Calculated properties

With SevenNet-l3i5 (machine-learned potential), we obtain for SrGaAl₂As (P3m1, trigonal) a lowest ω_opt(Γ) (< 0 if imaginary) of 68.12 1/cm.
With r²SCAN+D3(BJ)-ATM, we obtain for a neutral vacancy on the Te sublattice (VTe) (site 5 of 6) in BiSb₃Te₆ (P1, triclinic) (30-atom supercell, elemental reference states) (remark: doubtful: it includes the strain energy of another functional's geometry) a ΔEf of 1.52 eV.
With DFT-LDA, we obtain for O-site F (FO) (next to 1 Sc and 2 Ta) in scandium tantalate (ScTaO₄) (I-4m2, tetragonal) (25% F doping) (remark: doubtful) a total magnetization of the cell of 0.118 μB and a highest spin magnetic moment among all atomic sites of 0.036 μB.
With r2SCAN meta-GGA, we obtain for ScAlN₂ (Cm, monoclinic) a theoretical largest spacing between adjacent energy levels near the Fermi level of 3.083 eV and a theoretical gap between the highest occupied and lowest unoccupied levels of 3.083 eV.
With r²SCAN+rVV10, we obtain for the (100) face of zirconium titanate (ZrTiO₄) (Pmma, orthorhombic) (9.7 Å thin film) a surface energy of 1.10 J m⁻².
Calculations on niobium phosphide (NbP) (I4₁md, tetragonal) with PET-OMat-S+D3(BJ) (machine-learned potential) yield a heat of formation of -1.06 eV atom⁻¹.
Calculations on the NaAgClBr (11-20) surface (R3m, rhombohedral) (4.1 Å thin film) with PET-OMat-S (machine-learned potential) yield a surface energy of 0.11 J m⁻².
Calculations on the (11-20) surface of LiNbO3-type ZnGeO3 (R3c) (10.1 Å film) with PBEsol+D3 yield a conduction band minimum below the vacuum level of 5.86 eV.